First-principles data

compound, symmetry, system, theory, remark, result
Mo migration along the hcp Ru (101̄2)[12̄10] symmetric tilt GB, -, -, DFT (r2SCAN), this method missed its lab check, migration energy of the Mo–vacancy pair on Ru sites along [12̄10] 2.27 eV; migration energy of the Mo–vacancy pair on Ru sites along [101̄1̄] 2.60 eV
N3≡Ga• dangling bond near the SiO₂/Al₀.₂₅Ga₀.₇₅N polar-face interfaces, -, "0.6 Å into the Al0.25Ga0.75N from interface 1, the metal face, (0001), of Al0.25Ga0.75N against SiO2, total charge 0, reaction: among the atoms of Ga• + H2O, a step that breaks Ga-O and O-H and forms Al-O, Ga-H, Ga-O and Ga-O", DFT (r2SCAN), one path at one site in one model; a more direct path may be much lower; may include a change elsewhere in the stack; the reactants have a lower arrangement; not checked against measurements, barrier for the forward reaction 1.58 eV
hydrogen interstitial (H_i) in amorphous In-Nb oxide with In:Nb = 5:1, -, "q = +1, O–H group with O–In = 2.14, 2.19, 2.49 Å and H···O = 2.12 Å to the next O", DFT (r2SCAN), a learned potential made the glass; this method's wavenumbers just missed their lab check, calculated harmonic O-H stretch frequency 3674 cm-1; length of the O–H bond 0.970 Å; net charge on H by Bader partitioning 0.60 e
N dangling bond (backed by two Si) with added F near the interface of nitrided SiO2 on Si0.75Ge0.25(110) strained to Si, -, 0.2 Å from interface 2 on the Si₀.₇₅Ge₀.₂₅ side, hybrid DFT (HSE06), one site in one model, "net spin moment, q = 0 0.00 μB; F–N bond length, the shortest bond of the F atom, in charge state 0 1.445 Å; IAO charge of the F atom, charge state 0 -0.24 e"
the reaction CH2N* → CH2* + N* on Co/Si-terminated CoSi2(110), -, -, harmonic transition-state theory on rev-vdW-DF2, this method missed its lab check on barriers, "log10 k_fwd (s⁻¹) at 200 °C -0.4; log10 k_fwd (s⁻¹) at 300 °C 1.9; log10 k_fwd (s⁻¹) at 400 °C 3.5; log10 of the reverse rate constant in s⁻¹ at 300 °C, per site at unit coverages 0.0"
decomposition of adsorbed CH₃OH to adsorbed CH₃ and adsorbed OH on Mo(321) with 7.2 preadsorbed Cl atoms per nm², -, A = 1.11 nm², RPBE//rev-vdW-DF2, any barrier to entering the layer is left out, saddle-point energy with respect to the gaseous reactant 0.80 eV
splitting of surface-bound Ta(CH₃OH)(CH₃O)₄(NH₂) into surface-bound Ta(CH₃O)₄(NH₂) and CH₃OH on the nitrogen-terminated (101̄1) face of the epsilon phase of TaN, -, -, RPBE//rev-vdW-DF2, -, activation energy from the adsorbed reactant 0.35 eV
rutile TiO2, P42/mnm, "Cr on Ti's site, net spin 2 μB at charge 0 and 3 μB at charge -1", DD-r2SCAN + one-dimensional multiphonon theory with HSE06 coupling, "depends on the cell's size; depends on where the coupling is taken; such values missed their lab check badly, and real capture can be far faster", "electron-capture cross section of the 0 charge state at 300 K, direct multiphonon process 5.2e-20 cm²"
"hydroxylated monoclinic ZrO2(-111), with 4.5 bridging OH per nm²", -, "C atom (bonded to H and 2 C; one of 4 alike) of intact adsorbed HfCp2Cl2, coverage 0.75 per nm²", r2SCAN ΔSCF on r2SCAN+rVV10 geometries, "not checked against measurements; partly dissociated, with a bond stretched by over 18%; at best metastable, as a reacted form is lower; a bond of the surface opens", "core-level C 1s binding-energy shift (relative to C bonded to H, 2 C and Hf in gaseous HfCp2Cl2) -2.31 eV; initial-state part of the C 1s shift (relative to C bonded to H, 2 C and Hf in gaseous HfCp2Cl2) -1.35 eV; final-state (screening) part of the C 1s shift (relative to C bonded to H, 2 C and Hf in gaseous HfCp2Cl2) -0.96 eV"
normal spinel magnesium aluminate, -, Ta_Mg defect, hybrid DFT (HSE06), -, "PL FWHM (300 K, hole capture, initial charge +2) 0.87 eV"
Li on W's site in amorphous W36Si14N50, -, mean over sites, PBEsol on r2SCAN geometries, not checked against measurements; a learned potential made the glass; the glass settled further at some sites, E_sub (vs. bulk Li and bulk W) -0.94 eV
substitutional Ir on the Mo site in freestanding 2H-MoSe₂ monolayer, -, -, dielectric-dependent range-separated hybrid r2SCAN, a charge is only barely stable; such values missed their lab check, (+2/+1) defect level above the top of the valence band 0.11 eV; (+2/+1) defect level below the bottom of the conduction band 2.32 eV; CTL (+2/+1) w.r.t. vacuum -5.87 eV
"Al₂O₃(0001) (α phase, bare surface)", -, "band of the Si-O stretch of O bonded to three Al and Si (mixed with the symmetric Al-O stretch of O bonded to three Al and Si; one mode per cell) at the reacting site after the step SiMe2(NMe2)2 → SiMe2(NMe2)* + NMe2*, simulation cell of 1.4 nm²", rev-vdW-DF2, "other bonds also changed, which the equation doesn't show; the product may have lower forms", mean length of the bonds involved in the stretch 1.718 Å
"SiO₂(101) (α-cristobalite, single SiOH: 4.9 nm⁻²)", -, "C atom (in C8H21N2Sn; bonded to 3 H and C; one of 3 alike) of the adsorbed product of the step O-H* + Sn(tBu)(NMe2)3 → O-Sn(tBu)(NMe2)2* + HNMe2, adsorbed at an areal density of 0.61/nm²", PBEsol ΔSCF on r2SCAN+rVV10 geometries, not checked against measurements; the product may have lower forms, core-level C 1s binding-energy shift (relative to C bonded to 3 H and C in gaseous Sn(tBu)(NMe2)3) 0.19 eV
B-Nb2O5, C2/c, Pb on Nb's site, r2SCAN with HSE06 band edges, "spin-orbit coupling matters here, and is left out; the host's gap is unsure; the carriers probably lie mostly on the host's atoms; this method missed its lab check", (+1/-1) defect level above the top of the valence band 1.23 eV; (+1/-1) defect level below the bottom of the conduction band 2.83 eV
baddeleyite-type hafnium oxide, -, "(Cuᵢ–La_Hf) defect complex, charge +1, spin 1/2, about C1 symmetry, nucleus: Cu with 4 O at 1.91 to 1.92 Å and 2 Hf at 2.56 Å, part of the defect and with the most spin", r2SCAN on HSE06 geometries, -, Voronoi spin population of the atom 0.561 electrons
hexagonal boron nitride, -, "(V_B–C_B) defect complex, at the measured lattice, charge 0, spin 1, about Cs symmetry, nucleus: C with 3 N at 1.30 to 1.40 Å, part of the defect, 3.97 Å from the atom with the most spin", hybrid DFT (HSE06), not fully relaxed, smallest-magnitude principal value of the ¹³C hyperfine tensor -0.89 MHz; principal ¹³C hyperfine coupling constant of intermediate magnitude 1.73 MHz; ¹³C hyperfine principal value A_zz (largest in magnitude) -3.42 MHz; core-polarization contribution to the ¹³C isotropic hyperfine coupling constant 0.93 MHz
bare C54-TiSi2(001), -, "surface Si atom (bonded to Si and 4 Ti, and to Hf of the adsorbate; 0.2 Å below the adsorbate-free surface's top heavy atom) beside intact adsorbed HfCp(NMe2)3, coverage 0.64 per nm²", r2SCAN on r2SCAN+rVV10 geometries, "the thin slab distorts; the surface is metastable, as it has a lower form; partly dissociated, with a bond stretched by over 18%; at best metastable, as a reacted form is lower", "ground-state Bader charge of Si -0.67 e; QTAIM charge of Si in the presence of the core hole, including the hole's charge -1.19 e"
the reaction Si2H6* → SiH3SiH2* + H* on Ni/Si-terminated NiSi(111) precovered with 1.9 Me-amd per nm², -, "1.54 nm² cell, Me-amd: N,N'-dimethylacetamidinate", optB88-vdW//rev-vdW-DF2, "not checked against measurements; an adsorbed state may be short-lived; the layer rearranges into a higher form than its reference, and a lower one may exist; the search may have missed a lower arrangement of the layer", reaction energy with each species adsorbed separately -1.07 eV
ferroelectric Pca2_1 Hf₀.₅Zr₀.₅O₂(001) film sandwiched between W(110) electrodes under short-circuit conditions, -, "8 cation planes thick, ordered alloy, bcc W strained to fit the film, abrupt single-domain model, polarization counted from cubic fluorite, with Ru in place of the metal of the electrode's first plane at its top interface, polarized toward the top interface, planes counted from the interface that the polarization points away from", r2SCAN+rVV10, not checked against measurements; an electrode reconstructed, PDOS of cation plane 7 at the Fermi level 0.0057 per eV per cation; PDOS of cation plane 8 at the Fermi level 0.11 per eV per cation
RhSi (rhodium silicide), Pnma, "Pt impurity, chemical-potential range limited by precipitation of the pure elements or by vacancies forming spontaneously, without other compounds as competing phases", DFT (r2SCAN), this method missed its lab check, "activation energy for Rh-vacancy-mediated diffusion at equilibrium under Rh-rich conditions, referenced to the most stable site 5.85 eV; equilibrium E_a for Rh-vacancy-assisted diffusion from the ground-state site, Si-rich 4.16 eV"
the aqueous equilibrium [Pt(SO4)(H2O)3] ⇌ [Pt(SO4)(OH)(H2O)2]⁻ + H⁺, -, "ligand, in any protonation state: sulfate", r2SCAN-D4/SMD//B3LYP-D4 with no outer waters and a literature proton hydration energy, the same calculation in ωB97M-V/SMD missed its lab check; the method's mean absolute error on like measurements is 4.0 log units, "dissociation constant (pKa, 25 °C) 1.9"
gas-phase reaction Rh(iPr-amd)(chd) + H2 → RhH(chd) + HiPr-amd, -, "chd: 1,3-cyclohexadiene, iPr-amd: N,N'-diisopropylacetamidinato", transition-state theory on r2SCAN-D4//PBE0-D3(BJ), not checked against measurements; the saddle lies below the separated products; oxidative addition wasn't searched, log10 of the effective first-order rate constant in s⁻¹ for 100 Pa of coreactant at 300 °C -2.5; log10 of the effective first-order rate constant in s⁻¹ for 100 Pa of coreactant at 400 °C -0.4
MoSi₂ (molybdenum disilicide), I4/mmm, "S hopping between interstitial positions, transport along [001], the axis of lowest mobility", PBEsol + harmonic transition-state theory on rescaled r2SCAN geometries and vibrations, "not checked against measurements; most of the impurity would be trapped at vacancies, so a measured diffusivity would be lower", base-10 logarithm of the diffusivity D (m²/s) at 100 °C -22.8; base-10 logarithm of the diffusivity D (m²/s) at 400 °C -15.6; base-10 logarithm of the diffusivity D (m²/s) at 800 °C -12.3; apparent activation energy of the diffusion coefficient at 400 °C 1.19 eV; base-10 logarithm of the Arrhenius prefactor for diffusion in m²/s at 400 °C -6.7